Simulation summary

At the PBE level, a Hg-for-Zn substitution (Hg(Zn)) (next to 4 S) in ordered ZnS0.8Se0.2 (space group No. 82) (1 in 15) shows an a-axis length of 8.756 Å, a c-axis lattice parameter of 5.538 Å, a mean dopant-site bond length (CN = 4) of 2.563 Å and a per-atom volume change ΔV/V0 of 1.859 %.
At the PBEsol level, a Pb-for-Sb substitution (Pb(Sb)) in A15 Ti3Sb (1 in 8) shows an a-axis length of 5.161 Å, a mean dopant-site bond length (CN = 12) of 2.930 Å and a per-atom volume change ΔV/V0 of 0.567 %.